First-principles data

Compound & Symmetry & System & Functional & Remark & net spin magnetic moment per cell [Bohr magnetons] \\
\hline
Al8P7As & Amm2 & neutral point defect v_{P} (site 2 of 5), 32-atom supercell & r²SCAN & doubtful & 1 \\